Simulation summary

V5Te8 [C2/m] / r2SCAN+rVV10 / hyperbolic window width ΔE 0.00 eV / C* value in CIELAB colour space 2 / color coordinate L* 71 / a* (CIE 1976 L*a*b*) -2 / yellowness (b*) -2 / minimum principal-axis plasma energy ħω_p,min 1.09 eV
FeVMoO7 [P-1] / r2SCAN+U, with HSE06's ε∞ / highest Γ-point phonon frequency including LO–TO splitting 1043 1/cm / refractive index for light polarised along the slowest principal axis 2.06
ZnSe [P6222] / strained cells' levels (r2SCAN, without spin-orbit coupling) / deformation potential constant E_1 for electrons 7.4 eV
monoclinic Ag2MgSiSe3S [No. 8] / r²SCAN / theoretical density 4.60 g/cc / energy above the lowest-energy combination of other phases 54 meV atom⁻¹ / atomization energy per atom 3.47 eV/atom
tetragonal ordered HgGe0.5Si0.5As2 [No. 82] / Boltzmann equation in r2SCAN / fraction of the phonon thermal conductivity carried by interband tunneling at 300 K (r2SCAN BTE) 6.87 % / average frequency-normalised phonon linewidth at 300 K (Boltzmann transport, r2SCAN) 2.73 %
tetragonal CsCoP [No. 129] / r2SCAN+rVV10 / theoretical density 4.32 g/cc / energy above the lowest-energy combination of other phases -4 meV atom⁻¹ / atomization energy per atom 3.60 eV/atom / density of states at the Fermi energy 0.45 per eV per atom
orthorhombic ordered Cs0.5Li0.5Br0.5Cl0.5 [No. 63] / the Bethe-Salpeter equation (on r2SCAN's bands) / Bethe-Salpeter binding energy E_b of the first singlet exciton 1.062 eV / singlet–triplet energy gap ΔE_ST 228.1 meV / first bright exciton's oscillator strength in its most strongly absorbed polarisation 7.68 per nm³ / total oscillator strength f_tot of the first bright exciton 2.56 per nm³ / splitting between the lowest singlet and the first non-dark singlet 0.000 meV / energy separation from S_1 to the first bright excitonic state 0.000 meV
(10-12)-oriented CaAl2Si2-type BaCd2As2 surface [No. 164] / r²SCAN / γ_surf 0.6 J/m^2
AgPN2 [I-42d] / HSE / net magnetization 0.0 μB per atom
hexagonal Sc3IrAl3Ge2 [No. 189] / derived from Eliashberg theory (on r2SCAN's linear response, with PBEsol's spin-orbit correction) / defect-free depairing current density j_dp 0.00 MA/cm²
Ag2CdGeTe2Se2 [C2] / HSE / computed E_g^dir 0.72 eV
Li2SrAg2 [P4/mmm] / GGA-PBEsol / formation energy -0.2 eV/atom
B2 LiMg [No. 221] / r2SCAN+rVV10 / shear modulus 18 GPa / Young's modulus (Y) 45 GPa
(130)-oriented orthorhombic Hf3SnC surface [No. 63] / r²SCAN / γ_surf 1.7 J/m^2
monoclinic Na2MgSnS4 [No. 5] / derived from perturbation theory for the dielectric response (r2SCAN) / refractive index for light polarised along the slowest principal axis 2.17 / mean Born effective charge Z* of tin 3.19 e
tetragonal Ag2ZnGeTe4 [No. 82] / r²SCAN / lattice thermal conductivity along the a axis at 300 K from the Boltzmann transport equation with r2SCAN 1.38 W/m-K / r2SCAN lattice thermal conductivity κ_L in the b direction at 300 K from the phonon Boltzmann equation 1.38 W/m-K / lattice thermal conductivity along the c axis at 300 K (BTE, r2SCAN) 1.41 W/m-K / phonon mean free path at 50% cumulative lattice thermal conductivity at 300 K (BTE, r2SCAN) 63.1 nm / isotopically pure average lattice thermal conductivity at 300 K (r2SCAN, BTE) 1.40 W/m-K / τ_4ph⁻¹/τ_tot⁻¹ for heat-carrying modes (r2SCAN-BTE, T = 300 K) 24.3 %
rhombohedral Bi2MgTe4 [No. 166] / vdW-DF3-opt2 / theoretical density 7.00 g/cc / energy above the lowest-energy combination of other phases 5 meV atom⁻¹
triclinic AuIn3O6 [No. 2] / r²SCAN / net magnetization 0.0 μB per atom
monoclinic Sr3Si4 [No. 15] / r²SCAN / r.m.s. velocity on the Fermi surface 3.41 10⁵ m/s / intraband plasma frequency for a-axis polarisation 2.01 eV / ω_p (E ∥ b) 1.65 eV / plasma frequency along the c axis 3.16 eV
(11-1)-oriented monoclinic YBiO4 surface [No. 13] / r²SCAN / γ_surf 0.9 J/m^2
tetragonal CoGa3 [No. 136] / phonons alone in r2SCAN, at 300 K / r2SCAN electron mean free path at 300 K, including any spin-orbit correction 5.8 nm / phonon contribution to the electrical resistivity at 300 K 70.90 μΩ-cm
tetragonal CuAlGeS4 [No. 82], gap: own, wavelength: 193, thickness: 500 / r²SCAN / computed optical absorption edge minus bandgap 0.26 eV / computed Kane parameter E_p for the transition across the lowest direct bandgap 0.17 eV / refractive index at 193 nm 2.63 / birefringence Δn at 193 nm 0.160
Li2ZnSiS4 [I-4] / Boltzmann equation in r2SCAN+rVV10 / fraction of the phonon thermal conductivity carried by interband tunneling at 300 K (r2SCAN BTE) 1.10 % / highest-to-lowest directional ratio of lattice thermal conductivity κ_l at 300 K obtained by solving the BTE with r2SCAN force constants 1.24 / minimum over directions of the lattice thermal conductivity κ_l at 300 K from r2SCAN Boltzmann transport 8.84 W/m-K / average frequency-normalised phonon linewidth at 300 K (Boltzmann transport, r2SCAN) 1.28 % / average κ_lat (r2SCAN+vdW, 300 K) 9.54 W/m-K
tetragonal Zn2SiTe4 [No. 121] / HSEsol / high-frequency dielectric constant 7.79 / frequency of the softest optical mode at the Brillouin-zone center 58 1/cm / highest Γ-point phonon frequency including LO–TO splitting 385 1/cm